First-principles data

Crystal; Space group; System; Theory; Remark; Substitution energy [eV]
ordered GeS0.25Se0.75; P21, monoclinic; point defect Cl_S, site fraction 1/4; HSE06; doubtful: it includes the strain energy of another functional's geometry; 0.8
Ru2PtAl3; Cmmm, orthorhombic; point defect Zn_Al (14-fold site), site fraction 1/12; MACE-MPA-0 (machine-learned potential); -; 1.5
tetragonal AgGaS2; -; vanadium at the silver position, site fraction 1/8; MACE-MPA-0 (machine-learned potential); -; 0.3
InGa2Al5P8; Pm; Zn substituting for Al (site 3 of 5), 1 in 10; SevenNet-0 (machine-learned potential); -; 0.9
AgSn2; I4/mmm, tetragonal; point defect Pb_Sn, site fraction 1/18; r2SCAN+SOC; doubtful: it includes the strain energy of another functional's geometry; -0.1
CoPtNiAl3; P4/mmm; Au substituting for Pt, 1 in 8; optPBE-vdW; doubtful: it includes the strain energy of another functional's geometry; 1.3
Ga3Al4P2As5; I-4m2, tetragonal; point defect Zn_Al (next to 2 As and 2 P), site fraction 1/8; HSE06; doubtful: it includes the strain energy of another functional's geometry; 1.7
LiZrPdIn; F-43m, cubic; point defect Pb_In, site fraction 1/8; HSE06; doubtful: it includes the strain energy of another functional's geometry; 0.8
Ca2PtNi3; R-3m, rhombohedral; point defect Ba_Ca, site fraction 1/8; MACE-MPA-0 (machine-learned potential); -; 1.3
chalcopyrite CuInSe2; I-42d, tetragonal; point defect Ca_In, site fraction 1/8; PBEsol; -; -1.7
NiNbP2; P63/mmc, hexagonal; point defect W_Nb, site fraction 1/8; r2SCAN-L; -; 1.1
CaRuBN; P4/nmm; O substituting for N, 1 in 8; r²SCAN; -; -3.4
Bi4Sb2Se4Te5; P1; Si substituting for Sb (next to 4 Se and 2 Te), 1 in 4; LDA; -; 0.5
L12 NbRu3; Pm-3m, cubic; point defect Ir_Nb, site fraction 1/8; r2SCAN+rVV10; doubtful; 1.0
TaMo3Se8; Pmm2, orthorhombic; point defect P_Se (site 3 of 4), site fraction 1/16; r2SCAN+D3(BJ); doubtful: the cells may differ in a second way, such as a distortion that only some of them made, so their differences needn't come from the stated change; 1.3
SrMgZnGa2; I-4m2; Cd substituting for Ga, 1 in 10; GAM; doubtful: it includes the strain energy of another functional's geometry; 0.6